Q: What does Boltzmann equation in PET-MAD, on a structure that the potential relaxed and DFT didn't give for rhombohedral LiGa2SnSb (#160) (temperature: 300) (remark: without scattering by electrons)?
A: The bb component of the lattice thermal conductivity tensor at 300 K (BTE with MLIP force constants) is 8.86 W/(m K) and the c-axis κ_lat at 300 K from Boltzmann transport with a machine-learned force field is 7.23 W/(m K).

Q: What does r2SCAN give for the (22-1) surface of Rb3MoN3 (C2/m)?
A: The surface energy γ is 0.4 J/m^2.

Q: What does r²SCAN+U give for orthorhombic Fe3Ge2O8 (#64)?
A: The calculated electronic band gap is 0.5 eV.

Task: estimate the r²SCAN+D4 result for trigonal GaBCH3F3(0001) (#164).
Answer: ionization potential (IP) 7.2 eV

Q: What does HSE06 give for orthorhombic TlTa3O8F2 (#65)?
A: The formation enthalpy is -2.5 eV atom⁻¹.

Q: What does HSEsol give for BN (P-6m2)?
A: The net magnetization is 0.0 Bohr magnetons per atom.

Task: estimate the r2SCAN result for orthorhombic MgZn2O3 (#36).
Answer: r2SCAN Boltzmann-transport lattice thermal conductivity κl along the best-conducting direction at 300 K 29.87 W/(m K)

Task: estimate the HSEsol result for triclinic Rb4LiSn8TeBr3Cl16 (#1).
Answer: calculated electronic band gap 3.0 eV

Q: What does Meep, on r²SCAN+D4 with the gap of HSE06 give for trigonal Li2Ag4Te3 (#164)?
A: The WGP ER (λ = 248 nm) is 42.2 dB and the transmittance of the wire-grid polariser at a wavelength of 248 nm is 41 %.

Q: What does HSEsol, of the electrons alone, at long wavelengths give for tetragonal ordered MnGa0.5Al0.5Si (#99)?
A: The birefringence Δn is 0.027 and the optical refractive index is 4.172.

Q: What does r²SCAN+rVV10 give for rhombohedral germanium monoselenide?
A: The crystal density is 5.49 g cm⁻³, the formation energy ΔEcp relative to the most competing phases is 54 meV per atom and the E_coh per atom is 3.57 eV atom⁻¹.
Experiment gives GeSe (Pnma) a cohesive energy of 642 kJ/mol (heats of formation). Experiment gives GeSe (orthorhombic, Pnma) a density of 5.6 g/cm³ (298 K).

Q: What does Boltzmann equation in r²SCAN, with Ga's mass set to 27 give for rhombohedral ordered Ga0.2Al0.8N (#160) (temperature: 300, grain: 20, mass of: Ga, mass: 27.0)?
A: The average lattice thermal conductivity at 300 K for a grain size of 20 nm (BTE, r2SCAN, atomic mass of one element modified) is 32.22 W/(m K).